{"formula": "RbUH2Br8", "sg": "P-1", "xc": "r2SCAN+rVV10", "mean Bader basin volume (Rb) [Å³]": 29.7, "mean Bader basin volume (U) [Å³]": 18.5, "mean Bader basin volume (H) [Å³]": 5.5, "mean Bader basin volume (Br) [Å³]": 39.2}
{"formula": "La2In3Sn", "sg": "Pmm2", "case": "tin-119 Mössbauer spectra", "xc": "r²SCAN", "isomer shift against CaSnO3 or SnO2 (Sn) [mm/s]": 1.76, "quadrupole splitting (Sn) [mm/s]": 0.95, "field gradient Vzz (Sn) [×10²¹ V/m²]": -11.5, "field gradient's asymmetry (Sn)": 0.14}
{"formula": "Hf3TiS8", "sg": "R-3m", "xc": "r2SCAN+rVV10 shifted to the HSE06 gap", "calculated onset above band gap [eV]": 0.11, "onset of direct absorption at 10 per μm [eV]": 2.38, "direct absorption at 589 nm [per μm]": 4.7, "efficiency of an ideal solar cell 0.5 μm thick by direct absorption [%]": 29.1}
{"formula": "SrZrN2", "sg": "P4/nmm", "xc": "r2SCAN shifted to the HSE06 gap", "calculated onset above band gap [eV]": 0.00, "onset of direct absorption at 10 per μm [eV]": 3.60, "direct absorption at 589 nm [per μm]": 0.00, "efficiency of an ideal solar cell 0.5 μm thick by direct absorption [%]": 15.8}
{"formula": "K2Sc2HfS6", "sg": "C2/m", "xc": "r²SCAN", "field gradient Vzz (K) [×10²¹ V/m²]": -2.34, "field gradient's asymmetry (K)": 0.04, "quadrupole coupling size (K) [MHz]": 3.42, "highest NQR line (K) [MHz]": 1.71, "field gradient Vzz (Sc) [×10²¹ V/m²]": 0.29, "field gradient's asymmetry (Sc)": 0.45}
{"formula": "La4PdAg", "sg": "P4/mcc", "xc": "r²SCAN", "nearest neighbours (La–Pd) [Å]": 3.15, "nearest neighbours (Ag–Ag) [Å]": 3.28}
{"formula": "LaUTiO6", "sg": "P-31c", "xc": "r2SCAN+U", "mean electron mass [m_e]": 9.40}
{"formula": "GdBr2F", "sg": "P63/mmc", "xc": "r2SCAN+rVV10 shifted to the HSE06 gap", "refractive index at 589 nm (across c)": 1.93, "refractive index at 589 nm (along c)": 1.92}